Calculated properties

Formula & Space group & Functional & Result \\
\hline
tetragonal Ba1 Ge1 Pd1 Si2 & I4mm, No. 107 & SevenNet-l3i5 (machine-learned potential) & lowest optical phonon at the zone centre (negative if imaginary) 76.26 cm⁻¹ \\
tetragonal Ir5 Pt3 & P4/mmm, No. 123 & r2SCAN-L & volume 15 Å³/atom \\
cubic C1 Sc6 Sn2 & Fm$\bar{3}$m, No. 225 & hybrid DFT (HSE06) & density of states within about 0.2 eV of the Fermi level 0.850 states/eV per atom \\
TaCu2Al & P4/mmm & PET-OMAD-S (machine-learned potential) & elastic constant C44 111.8 GPa; Poisson's ratio (Hill average) 0.317; longitudinal speed of sound in a polycrystal 4.771 km/s; transverse speed of sound in a polycrystal 2.468 km/s; elastic Debye temperature 344.7 K \\